compound  system  theory  remark  result
zirconium at a Σ = 19 (331)[1-10] symmetrical tilt boundary in an fcc copper bicrystal  one solute per 1.11 nm² of boundary area  DFT-r2SCAN  not checked against measurements  FS segregation energy with the solute staying at the site exposed by cleavage, substitutional site in bulk Cu as zero (negative = bound) -0.20 eV
Br at the coincidence interface of Cu(111) with N-terminated TiN(111)  one solute atom per 0.66 nm², matched at 4:3 surface cells, rotated by 30°, TiN strained by -2.4% and -2.4%  DFT-r2SCAN  not checked against measurements; an idealized interface, with no sites tried inside the TiN  ΔE_seg (free surface) for a solute moving from a bulk Cu substitutional site onto the Cu fracture surface, negative if bound -4.23 eV